Computed values

With HSE06-D3(BJ) on r2SCAN+rVV10 geometries, we obtain for a bilayer of GaSe-type GaInS2 (S-Ga-In-S from the bottom) on SnSe2 sliding from AbC AccA to AbC BaaB stacking (sites lettered from the bottom, anions in capitals, strained to a common lattice) (remark: not checked against measurements) a change in the electrostatic potential step (top vacuum minus bottom vacuum) of -24.3 mV and a switchable 2D polarization (half the absolute change in out-of-plane dipole moment per unit area) of 0.108 pC/m. Calculations on a bilayer of MoSiGeN4 (N-Ge-N-Mo-N-Si-N from the bottom) on WSi2N4 sliding from AbBcBbA BaAcAaB to AbBcBbA CbBaBbC stacking (sites lettered from the bottom, anions in capitals, strained to a common lattice) with HSE06-D3(BJ) on r2SCAN+rVV10 geometries (remark: not checked against measurements) yield a change in the electrostatic potential step (top vacuum minus bottom vacuum) of -81.3 mV and a switchable 2D polarization (half the absolute change in out-of-plane dipole moment per unit area) of 0.360 pC/m. Calculations on an antiparallel bilayer of MgBr2 on HfSe2 sliding from AbC AcB to AbC BaC stacking (sites lettered from the bottom, anions in capitals, strained to a common lattice) with HSE06-D3(BJ) on r2SCAN+rVV10 geometries (remark: not checked against measurements) yield a change in the electrostatic potential step (top vacuum minus bottom vacuum) of -29.3 mV and a switchable 2D polarization (half the absolute change in out-of-plane dipole moment per unit area) of 0.130 pC/m.